## Cs6OTe2 [P-3m1]
r2SCAN results
ΔEf: -1.24 eV/atom